Simulation summary

[rev-vdW-DF2//r²SCAN+rVV10] Br-substituted H/4H-SiC(000-1) (one H atop each outermost C, 12.2 H per nm² replaced), reaction H(surface) + 1/2 Br2(g) → Br(surface) + 1/2 H2(g), 0.98 nm² slab cell (remark: r2SCAN+rVV10 missed its lab check on metals; a rebuilt layer, which a real surface needn't reach; on the hexagonally stacked one of this polytype's two terraces): average ΔE of reaction over the coverage range from zero to the present coverage = 0.79 eV
[rev-vdW-DF2] cyclo[CH₂CHCHCHCHCHCHCH]_ads → cyclo[CCHCH₂CHCHCHCHCH]_ads + H_ads at the rhodium (100) surface (remark: not checked against measurements): reaction energy at infinite separation of the adsorbed species = 0.23 eV
[r²SCAN ΔSCF on r²SCAN+rVV10 geometries] clean (0001)-oriented α-Al₂O₃ surface, surface O atom (bonded to 3 Al, and to Ti of the adsorbate; level with the adsorbate-free surface's top heavy atom; O-Al 1.80 to 2.00 Å, O-adsorbate Ti 2.17 Å) beside intact adsorbed TiI4, coverage = 0.73/nm2 (remark: its lab check passed, but had no case like this; partly dissociated, with a bond stretched by over 18%; at best metastable, as a reacted form is lower): binding energy E_b of the oxygen 1s level with respect to the vacuum level of the surface without adsorbates (calibrated to one measured line) = 535.98 eV, O 1s CLS relative to the substrate component = 0.64 eV, initial-state part of BE(O 1s) − BE(substrate O 1s) = 1.06 eV, final-state contribution to the O 1s core-level shift relative to the substrate peak = -0.42 eV
[ωB97M-V//ωB97X-D3(BJ)] the gas-phase protolysis WBr5 + CH3OH → W(CH3O)Br4 + HBr: Eckart tunnelling correction κ for the highest-energy TS at 100 °C = 1, Eckart tunnelling correction κ for the highest-energy TS at 200 °C = 1, Eckart tunnelling correction κ for the highest-energy TS at 300 °C = 1, Eckart tunnelling correction κ for the highest-energy TS at 400 °C = 1
[r²SCAN on r²SCAN+rVV10 geometries] unsupported (100) film of bct (P42/mnm) ZnO, 6 cation layers thick, 5.5 × 5.5 × 3.3 Å cell setting, 2×1 lateral supercell, uptake of 4 H₂O per 36 Å² of each surface (remark: not checked against measurements): total energy minus the energies of bulk wurtzite (B4, P63mc) and isolated H₂O at 0 K = -100.3 meV per cation, ΔE of the parent bulk phase versus wurtzite (P63mc) = 65.5 meV per cation
[r²SCAN molecular dynamics] Si(111), with one H on each top Si atom, then modified (added HF: 0.9 per nm²), recoil ejection of H from the surface, kick along the outward normal to the H atom, which has 1 H-Si bond to the surface and lies 0.69 Å below the highest atom, 1.15 nm² cell at 0 K, one trajectory after a recoil of 3.647 eV: force pulling the H atom back toward the surface at 2.15 fs = 2.87 eV/Å, force pulling the H atom back toward the surface at 4.97 fs = 2.40 eV/Å, force pulling the H atom back toward the surface at 9.24 fs = 0.79 eV/Å, force pulling the H atom back toward the surface at 15.44 fs = 0.31 eV/Å, force pulling the H atom back toward the surface at 23.7 fs = 0.11 eV/Å, force pulling the H atom back toward the surface at 34.2 fs = 0.04 eV/Å
[transition-state theory with Eckart tunneling on PBE0-D3(BJ)//ωB97X-D3(BJ)] gas-phase formation of SiH₃CH₃ and CH₄ from SiH₂(CH₃)₂ and H₂ by protonolysis (remark: the same calculation in ωB97M-V missed its lab check on rates): log10 of the high-pressure-limit rate constant (cm³ molecule⁻¹ s⁻¹) at 100 °C = -50.2, log10 of the high-pressure-limit rate constant (cm³ molecule⁻¹ s⁻¹) at 200 °C = -42.4, log10 of the high-pressure-limit rate constant (cm³ molecule⁻¹ s⁻¹) at 300 °C = -37.1, log10 of the high-pressure-limit rate constant (cm³ molecule⁻¹ s⁻¹) at 400 °C = -33.4
[r²SCAN on HSE06 geometries] monoclinic HfO2 (space group P21/c), Ba on Hf's site next to Nb on Hf's site, charge 0, spin 1/2, about C1 symmetry, nucleus: Ba with 8 O at 2.41 to 3.27 Å, part of the defect, 4.42 Å from the atom with the most spin (remark: this charge is never the stable one; the isotropic part lacks core polarization): isotropic ¹³⁷Ba hyperfine coupling a = 91.0 MHz, anisotropic ¹³⁷Ba hyperfine parameter b (A∥ = a + 2b) = 29.8 MHz
[r²SCAN on r²SCAN+rVV10 geometries] hydroxylated monoclinic ZrO₂(-111) surface (4.5 bridging OH/nm²), Cl atom (in ClH2Si; bonded to Si, and to Zr of the surface) of the adsorbed product of the step O-H* + SiH2Cl2 → O-SiH2Cl* + HCl, coverage = 0.75/nm2 (remark: the product may have lower forms): initial-state Bader charge of Cl (no core hole) = -0.75 e, Bader charge on core-ionised Cl, counting the hole's positive charge = 0.00 e, gain in QTAIM electron population of the adsorbate due to the core hole (exaggerates the charge transfer) = 0.23
[PBEsol on r²SCAN+rVV10 geometries] ferroelectric o-phase (Pca21) ZrO₂ (111) layer between two grounded Ru (0001) contacts, 6 cation planes thick, hcp Ru strained to fit the film, abrupt single-domain model, polarization counted from cubic fluorite, with 1/2 O added and 1/2 H added for each outermost cation at its top interface, at the top electrode (remark: the same calculation in r2SCAN+rVV10 missed its lab check; includes any change in the interface's bonding): n-type SBH difference between polarization states (away from minus toward the electrode) = -0.31 eV
[spin-polarized r²SCAN+rVV10 on geometries relaxed without spin] shorted FeCAP made of (001)-oriented Pca21 Hf₀.₅Zr₀.₅O₂ and (111)-oriented, titanium-terminated TiN electrodes, t = 8 cation layers, ordered alloy, B1 TiN strain-matched to the film, abrupt monodomain model, P = 0 for cubic fluorite, 1/2 excess H per outermost cation at the top interface, P pointing from top to bottom (remark: the same calculation in HSE06 missed its lab check; the film became distorted at an interface): electron barrier height for polarization directed away from the interface = 0.95 eV, conduction-band offset from the electrode Fermi level (P toward the interface) = 0.40 eV, hole barrier Φ_h at the interface with negative bound polarization charge = 3.63 eV, hole SBH at the interface on the head side of the polarization vector = 4.18 eV
[r²SCAN with a full core hole] amorphous In-Ga-Zn oxide (In:Ga:Zn = 2:1:3), O atom (of a hydroxyl; neighbours Ga at 2.02 Å (which has 6 O), Zn at 2.08 Å (4 O); H at 0.987 Å; 0.99 Å from the defect) at interstitial H (charge +1; as a hydroxyl; nearest metals Zn at 2.3 Å, Ga at 2.5 Å, Ga at 2.6 Å, In at 2.6 Å and In at 2.9 Å), 1 eV broadening, energy scale calibrated to ZnO's measured peak (remark: such values missed their lab check; a learned potential made the glass): X-ray absorption onset E_onset at the O K edge (0.25 Mb criterion) = 533.54 eV, center of mass of the O K-edge XAS spectrum between 528 and 548 eV = 539.20 eV, O K-edge XANES peak energy (peak 1 of 2) = 537.1 eV, energy of the 2nd of 2 peaks in the O K-edge XANES = 540.6 eV
[r²SCAN+rVV10//rev-vdW-DF2] Al(iPr-amd)(CH3)2 adsorbed on Al/Cu-terminated η2-CuAl(001) (axes b < c < a), iPr-amd: N,N'-diisopropylacetamidinate (remark: the same calculation in rev-vdW-DF2 missed its lab check on binding energies): G_ads (harmonic), 10 Pa, 200 °C = 0.44 eV, G_ads (harmonic), 10 Pa, 300 °C = 0.81 eV, G_ads (harmonic), 10 Pa, 400 °C = 1.17 eV
[RPBE on r²SCAN geometries] Na interstitial in a-Ru₈₀P₂₀, geometry-optimized from the largest cavities, site average (remark: not checked against measurements; a learned potential made the glass; other atoms move most in some hops): dissolution energy at the saddle point of the lowest-barrier hop, relative to bulk Na = 3.92 eV
[r²SCAN+rVV10 on rev-vdW-DF2 geometries] bare tetragonal SrTiO3(001), TiO2-ended, ordered monolayer of the phosphonic acid C6H7O3P (R-PO(OH)2 → RPO3H* + H*, R = phenyl, H* on a surface anion), molecular coverage 3.3 nm⁻², 1 per periodic cell (remark: not checked against measurements): energy of reaction per attached molecule starting from the unfunctionalised substrate and the gas (negative if downhill) = -3.68 eV
[r²SCAN] interstitial H near the interface of SiO2 on relaxed Si0.25Ge0.75(001), 1.5 Å into the amorphous SiO2 from interface 2, bonded to 1 O at charge +1, bonded to 1 Si at charge -1, Fermi level at the VBM of Si0.25Ge0.75, against H2 molecules (remark: one site in one model; not checked against measurements): formation energy of the defect with charge q = +1 = 1.27 eV
[LAK on r²SCAN geometries] amorphous In-Zn-O with In:Zn = 1:5, O atom (bonded to 1 In and 3 Zn; 3.36 Å from the defect) at an O vacancy holding two H (charge 0; as two H on metals; the missing O was bonded to 2 In and 2 Zn; nearest metals Zn at 2.1 Å, Zn at 2.1 Å, In at 2.2 Å, In at 2.8 Å and Zn at 3.2 Å) (remark: such values missed their lab check; a learned potential made the glass): ¹⁷O QCC (C_Q) = 2.15 MHz
[TASK on r²SCAN+rVV10 geometries] 2H-WS₂ (P63/mmc) substitutionally doped with germanium to 7.7×10²⁰ cm⁻³ (2.08% of the sulfur sites), bulk vdW solid, neutral dopant array, undoped-host lattice parameters from r2SCAN+rVV10, site point group 3m, SOC off (remark: not checked against measurements; another form is close in energy, and other methods may prefer it; one dopant per cell can't show mixed charge states): host-band free-carrier count per dopant = 0.00
[rev-vdW-DF2] α-cristobalite SiO2(101) with 4.9 single silanols per nm², band of the O-H stretch of OH bonded to Zr (the 2nd highest in wavenumber of 3 such; one mode per cell) at the reacting site before the step Zr-O-H* + Hf(NMe2)4 → Zr-O-Hf(NMe2)3* + HNMe2 (earlier: ZrCl4 binds at O-H and loses Cl as HCl, then H2O replaces the grafted group's Cl with OH, releasing HCl (three times)), 1.6 nm² cell (remark: not checked against measurements): infrared band strength per cell for out-of-plane polarisation = 0.6 km/mol
[RPBE//rev-vdW-DF2] BH₃* → BH₂* + H* on Ir(111) already carrying 7.8 × 10¹⁴ Cl adatoms/cm², slab cell with a surface area of 1.03 nm² (remark: the layer rearranges into a higher form than its reference, and a lower one may exist; an adsorbed state may be short-lived; the search may have missed a lower arrangement of the layer; the saddle is mainly another motion than the bond's breaking; further bonds break past the saddle; the top lies below the separated reactants or products): activation energy of the reverse reaction from the separately adsorbed products = -0.05 eV
[r²SCAN-D4//ωB97X-D3(BJ)] the reactant complex of the gas-phase abstraction Rh(Me-amd)(CO)2 + Br → Rh(CH3NC(CH2)NCH3)(CO)2 + HBr, doublet; Me-amd: N,N'-dimethylacetamidinate (remark: not checked against measurements): ΔH_298 with respect to the isolated reactants = -151.4 kJ/mol
[RPBE + harmonic transition-state theory on rescaled r²SCAN geometries and vibrations] hexagonal tantalum(III) nitride (space group P-6m2), diffusion of interstitial Br, kick-out configuration with Br in place of N at the energy minimum, transport along the fastest axis [001] (remark: not checked against measurements; the small cell strains the interstitial, raising its energy; the small cell strains the saddle, raising its energy; a lower path may have been missed; most of the impurity would be trapped at vacancies, so a measured diffusivity would be lower; reaching this path from the most stable site may cost more): log10 of the diffusion coefficient in m²/s at 100 °C = -72.2, log10 of the diffusion coefficient in m²/s at 400 °C = -43.3, log10 of the diffusion coefficient in m²/s at 800 °C = -29.8, apparent activation energy of the diffusion coefficient at 400 °C = 4.81 eV, common logarithm of the diffusion frequency factor D₀ in m²/s at 400 °C = -7.2
[optB88-vdW//rev-vdW-DF2] reaction MoHCp(CO)3* → MoH(CO)3* + (Cp)* on Mo(110) precovered with 9.1 NH per nm², slab cell with a surface area of 1.75 nm² (remark: the same calculation in rev-vdW-DF2 missed its lab check on clean surfaces' barriers; the layer has a lower arrangement that the search missed; the barrier may be far too high, as the path may not begin at the reactant's lowest pose; only an estimate, as no saddle converged): energy of the activated complex relative to the reactant in the gas phase = -0.91 eV
[DD-PBE0 on HSE06 geometries] A-type lanthanum sesquioxide, complex of a Si atom occupying a La lattice site and a missing La atom (Si_La–v_La), charge -1, spin 1/2, about C1 symmetry, nucleus: La with 7 O at 2.37 to 3.04 Å, 3.04 Å from the atom with the most spin (remark: this charge is never the stable one): ∫(ρ↑ − ρ↓) dV over the atom's Voronoi cell = 0.000 electrons